Computed values

[PBEsol on r²SCAN geometries] Al (Fm-3m), dissolved Ni (remark: the same calculation in r2SCAN missed its lab check on differences between solutes): equilibrium activation enthalpy of vacancy-assisted diffusion, with its most stable site as the zero of energy = 1.62 eV